Simulation summary

Calculations on PtSnS$_4$ in P2/m, No. 10 (temperature: 300) with r²SCAN+rVV10 yield a κ$_L$ along c at 300 K (r2SCAN-BTE) of 35.52 W m-1 K-1.
With DFT-r2SCAN, we obtain for MgBe$_3$Se$_4$ in P$\bar{4}$3m, No. 215 (temperature: 300) a κ$_L$ along c at 300 K (r2SCAN-BTE) of 28.86 W m-1 K-1.
With r²SCAN+rVV10, we obtain for Zn2InPS2 in Pca21 (temperature: 300) a κ$_L$ along c at 300 K (r2SCAN-BTE) of 20.97 W m-1 K-1.
With DFT-r2SCAN, we obtain for BeAl2SnAs4 in I-42m (temperature: 300) a κ$_L$ along c at 300 K (r2SCAN-BTE) of 32.44 W m-1 K-1.
Calculations on delafossite AuAlO$_2$ in R$\bar{3}$m, No. 166 (temperature: 300) with DFT-r2SCAN yield a κ$_L$ along c at 300 K (r2SCAN-BTE) of 34.48 W m-1 K-1.
With DFT-r2SCAN, we obtain for LiBO$_2$ in Pna2$_1$, No. 33 (temperature: 300) a κ$_L$ along c at 300 K (r2SCAN-BTE) of 38.24 W m-1 K-1.
With r²SCAN+rVV10, we obtain for Ag2ZnSiTe4 in I-4 (temperature: 300) a κ$_L$ along c at 300 K (r2SCAN-BTE) of 0.95 W m-1 K-1.
Calculations on chalcopyrite AgInS2 in I-42d (temperature: 300) with r²SCAN+rVV10 yield a κ$_L$ along c at 300 K (r2SCAN-BTE) of 0.71 W m-1 K-1.
Calculations on AlSiSe in R$\bar{3}$m, No. 166 (temperature: 300) with r²SCAN+rVV10 yield a κ$_L$ along c at 300 K (r2SCAN-BTE) of 1.95 W m-1 K-1.
Calculations on PdGe$_3$O$_8$ in Cmmm, No. 65 (temperature: 300) with DFT-r2SCAN yield a κ$_L$ along c at 300 K (r2SCAN-BTE) of 52.75 W m-1 K-1.
With DFT-r2SCAN, we obtain for Pt3SnO8 in P2/m (temperature: 300) a κ$_L$ along c at 300 K (r2SCAN-BTE) of 36.74 W m-1 K-1.
Calculations on In$_2$GaAl$_2$O$_6$N in P6$_3$mc, No. 186 (temperature: 300) with DFT-r2SCAN yield a κ$_L$ along c at 300 K (r2SCAN-BTE) of 18.45 W m-1 K-1.